DFT results

According to r2SCAN, MoO2 in Pa-3 (shear strain of +1.2% between the [001] and [110] directions) has an electronic density of states near the Fermi level (within about 0.4 eV) of 0.232 states/eV per atom, a near-E_F spin polarization of 96.78 %, a max. atomic spin moment m_s of 1.925 μ_B, a strain energy E_s of 0.578 meV per atom and a shearing stress of 1.495 GPa.

According to r2SCAN, Zr4Fe7Ge6 in Im-3m (+4.5% equibiaxial strain in (001)) has an electronic density of states near the Fermi level (within about 0.4 eV) of 0.696 states/eV per atom, a near-E_F spin polarization of -36.69 %, a max. atomic spin moment m_s of 2.745 μ_B, a strain energy E_s of 26.57 meV per atom and a mean in-plane stress (negative in compression) of 6.392 GPa.

According to HSE06, HfTaTeSSe2 in Pm (biaxially strained by +2.4% in the (001) plane, cell otherwise fixed) has an electronic density of states near the Fermi level (within about 0.4 eV) of 0.392 states/eV per atom.

According to PBEsol, Pb2NbIrO6 in P4/mmm (P4/mmm-ordered, unlike-pair fraction 67%) has an electronic density of states near the Fermi level (within about 0.4 eV) of 0.175 states/eV per atom and a total-energy difference E − E(ordered Fm-3m) of 38.47 meV per atom.

According to LDA, Y9Al3SO2 in P-3m1 has an electronic density of states near the Fermi level (within about 0.4 eV) of 0.613 states/eV per atom.

According to LDA, La4Ni4Ge2AsP in Imm2 has an electronic density of states near the Fermi level (within about 0.4 eV) of 0.719 states/eV per atom.

At the PBEsol level, Mg5CoS6 in C2/m shows an electronic density of states near the Fermi level (within about 0.4 eV) of 0.451 states/eV per atom, a near-E_F spin polarization of -46.37 % and a max. atomic spin moment m_s of 2.213 μ_B.

According to PBEsol, RuCrSb2 in Pmc21 (↑↑↓↓ spin order) has an electronic density of states near the Fermi level (within about 0.4 eV) of 0.717 states/eV per atom and a max. atomic spin moment m_s of 2.572 μ_B.

According to optB88-vdW, simple cubic BaBiO3 (6 GPa) (remark: doubtful: the cells may differ in a second way, such as a distortion that only some of them made, so their differences needn't come from the stated change) has an electronic density of states near the Fermi level (within about 0.4 eV) of 0.140 states/eV per atom.

At the v2-sregTM level, CoNi4Fe3 in I4/mmm (remark: doubtful) shows an electronic density of states near the Fermi level (within about 0.4 eV) of 0.625 states/eV per atom, a near-E_F spin polarization of -39.71 % and a max. atomic spin moment m_s of 2.777 μ_B.

At the PBEsol level, Hf3TiFe8 in R3m (remark: doubtful) shows an electronic density of states near the Fermi level (within about 0.4 eV) of 0.962 states/eV per atom, a near-E_F spin polarization of -11.71 %, a Hill shear modulus of 85.77 GPa, an isotropic Young's modulus in the Voigt–Reuss–Hill (VRH) scheme of 222.8 GPa, a c11 of 308.3 GPa and a c12 of 129.0 GPa.

At the LDA level, Hf8NiAg3 in P4/mmm shows an electronic density of states near the Fermi level (within about 0.4 eV) of 0.577 states/eV per atom.

At the HSE06 level, La5Nb2O12 in C2/m (remark: doubtful: the cell may not be fully relaxed) shows an electronic density of states near the Fermi level (within about 0.4 eV) of 0.077 states/eV per atom.

According to HSE06, Mg2ZrTaN4 in P2/m has an electronic density of states near the Fermi level (within about 0.4 eV) of 0.169 states/eV per atom.

According to r2SCAN+rVV10, Mn4FeRu3Ni4Ga4 in P-43m (uniaxial ε_[111] = +1.5%, ε_⊥ = 0) has an electronic density of states near the Fermi level (within about 0.4 eV) of 0.532 states/eV per atom, a near-E_F spin polarization of 59.34 % and a max. atomic spin moment m_s of 3.466 μ_B.

At the PBEsol level, Mo4CrSi3 in I4/mcm (+0.5% biaxial strain in the (100) plane) shows an electronic density of states near the Fermi level (within about 0.4 eV) of 0.707 states/eV per atom, a strain energy E_s of 0.968 meV per atom and a mean in-plane stress (negative in compression) of 2.277 GPa.

According to PBEsol, Sr2Hg2As3 in C2/m has an electronic density of states near the Fermi level (within about 0.4 eV) of 0.085 states/eV per atom.

At the PBEsol level, CoFe8Pd3 in P2/m shows an electronic density of states near the Fermi level (within about 0.4 eV) of 1.075 states/eV per atom, a near-E_F spin polarization of -44.40 % and a max. atomic spin moment m_s of 2.721 μ_B.

At the PBEsol level, Co21NiPt2 in Immm (3 GPa) shows an electronic density of states near the Fermi level (within about 0.4 eV) of 1.135 states/eV per atom, a near-E_F spin polarization of -59.14 % and a max. atomic spin moment m_s of 1.738 μ_B.

According to PBEsol, Mn6S4SeTe in Cm (+0.5% strain applied along the [001] axis) (remark: not the ground state) has an electronic density of states near the Fermi level (within about 0.4 eV) of 0.628 states/eV per atom, a near-E_F spin polarization of -21.61 %, a max. atomic spin moment m_s of 4.186 μ_B, a strain energy E_s of 0.051 meV per atom and a σ (uniaxial, tension positive) of 0.192 GPa.

At the PBEsol level, NiSi in C2/c shows an electronic density of states near the Fermi level (within about 0.4 eV) of 0.377 states/eV per atom and a total-energy difference E − E(ordered Pmmn) of 130.5 meV per atom.

According to r2SCAN, Bi2GaSbTe6 in Pm (Pm-ordered, unlike-pair fraction 30%) has an electronic density of states near the Fermi level (within about 0.4 eV) of 0.167 states/eV per atom.

At the r2SCAN+SOC level, HfMo6P4 in P-6m2 (1.5 GPa) shows an electronic density of states near the Fermi level (within about 0.4 eV) of 0.621 states/eV per atom.

According to GFN1-xTB (tight binding), TaMo3Se8 in P-6m2 (-0.8% equibiaxial strain in (0001)) (remark: doubtful: it relaxed to a cell whose proportions differ from the given one's by over 8%) has an electronic density of states near the Fermi level (within about 0.4 eV) of 0.340 states/eV per atom, a strain energy E_s of 1.205 meV per atom and a mean in-plane stress (negative in compression) of -1.301 GPa.